Computed values

A surface Y atom (bonded to 6 O, and to O of the adsorbate; 1.5 Å below the adsorbate-free surface's top heavy atom) beside reacted acetic acid (split into C2H3O2 (on Y) and H (on O)) on Y<sub>2</sub>O<sub>3</sub>(111) (bixbyite, hydroxylated, bridging OH: 3.1 nm⁻²) (θ = 0.52 nm⁻²) was studied in HSE06 ΔSCF on r²SCAN+rVV10 geometries (remark: its lab check passed, but had no case like this; its calibration, in a metal, may not carry over; other products may be lower; less sure for a transition metal in a compound), where its Y 3d5/2 core-level binding energy (CLBE, from the surface's pre-adsorption vacuum level, aligned to one measured peak) equals 160.53 eV.